DFT results

Within MACE-MPA-0 (machine-learned potential), AsCd₂P₃PbSn (P1, #1) (remark: without LO-TO splitting) is found to have a maximum zone-center phonon frequency (no LO-TO splitting) of 296 cm-1.
Pd4Cu5 (Immm) was studied in HSEsol, where its calculated electronic band gap equals 0.0 eV.